compound, symmetry, case, method, result
NiO2F2, #2, uniaxial strain ε = -1.2% along [010], r²SCAN+rVV10, lowest optical-branch frequency at the BZ center (negative for an imaginary mode) 163.7 cm-1
AgAlGeO4, #82, -, r2SCAN meta-GGA, lowest optical-branch frequency at the BZ center (negative for an imaginary mode) 71.82 cm-1; phonon thermal conductivity along the c-axis at 300 K 2.706 W/m·K; average κL at 300 K (isotopically pure) 2.832 W/m·K
tristrontium aluminate, #139, "(001) biaxial strain, ε = +1.6%", r2SCAN meta-GGA, lowest optical-branch frequency at the BZ center (negative for an imaginary mode) 92.08 cm-1; average κL at 300 K 7.069 W/m·K; lattice thermal conductivity perpendicular to the c axis at 300 K 7.749 W/m·K; phonon thermal conductivity along the c-axis at 300 K 5.708 W/m·K; average κL at 300 K (isotopically pure) 7.086 W/m·K
ZnSe, P3m1, -, CHGNet 0.3.0+D3(BJ) (machine-learned potential), lowest optical-branch frequency at the BZ center (negative for an imaginary mode) 15.09 cm-1
CaScCu2Pb2, #164, "under biaxial strain of +1.5% in the (0001) plane, other dimensions fixed", DFT (PBEsol), lowest optical-branch frequency at the BZ center (negative for an imaginary mode) 59.67 cm-1
Sr3GeO, #74, -, DFT (PBEsol), lowest optical-branch frequency at the BZ center (negative for an imaginary mode) 12.92 cm-1
InBiO3, #148, pressurized to 2 GPa, r2SCAN meta-GGA, "lowest optical-branch frequency at the BZ center (negative for an imaginary mode) 105.4 cm-1; relative permittivity εr (electronic contribution, averaged over directions) 5.683; direction-averaged n(0) 2.384; ne − no -0.053"
ScZrP2, #123, -, HSE06 hybrid DFT, lowest optical-branch frequency at the BZ center (negative for an imaginary mode) 141.1 cm-1
W2Al, I4/mmm, -, DFT (PBEsol), lowest optical-branch frequency at the BZ center (negative for an imaginary mode) 147.6 cm-1
BaSiTeO6, #188, -, r²SCAN+D3(BJ)-ATM, "lowest optical-branch frequency at the BZ center (negative for an imaginary mode) 61.23 cm-1; relative permittivity εr (electronic contribution, averaged over directions) 3.190; direction-averaged n(0) 1.786; ne − no -0.091"
Re3Ag, #65, -, DFT-LDA, lowest optical-branch frequency at the BZ center (negative for an imaginary mode) -99.28 cm-1
NaLiIn2Te4, #82, -, r2SCAN meta-GGA, "lowest optical-branch frequency at the BZ center (negative for an imaginary mode) 37.95 cm-1; relative permittivity εr (electronic contribution, averaged over directions) 5.969; direction-averaged n(0) 2.443"